First-principles data

Compound & Case & Method & Remark & Infrared intensity (per cell, summed over both in-plane directions) [km/mol] \\
\hline
(101)-oriented alpha-cristobalite SiO$_2$ with 4.9 Q3 Si-OH surface sites per nm² & band of the bend of OH bonded to Si (mixed with the motion of the slab's own bonds; the 3rd highest in wavenumber of 3 such; one mode per cell) at the reacting site after the step Ge-O-H* + HfCl4 → Ge-O-HfCl3* + HCl (earlier: GeCl4 binds at O-H and loses Cl as HCl, then H2O replaces the grafted group's Cl with OH, releasing HCl (three times)), simulation cell of 1.6 nm² & PBEsol & not checked against measurements; the product may have lower forms; less sure, as it couples to atoms that were held; rough, from few k-points & 5.6 \\